Zr3RhN (zirconium rhodium nitride), (110) slab, about 9 Å thick (on the ordered crystal's own axes), with Hf for the outermost Zr by r²SCAN → near-Fermi-level density of states (DOS, window half-width ≈ 0.2 eV) 0.765 states/eV per atom